ordinary near-interfacial Si-Si bond in atomistic model 3 of SiO₂ on a Si(001) substrate, 1.6 Å into Si from interface 1, site bonded to 1 O and 3 Si by HSE06 (remark: one site in one model; shallow levels aren't counted) → stable charge across the gap of Si 0.00 e